Simulation summary

At the hybrid DFT (HSE06) level, a Sn atom (bonded to 6 O at 1.98 to 2.12 Å; 1.3 Å into the rutile SnO2 from the interface) in a stack of amorphous SiO2 on rutile SnO2(101) (remark: one small model of the interface) shows a ground-state IAO charge of Sn of 1.81 e.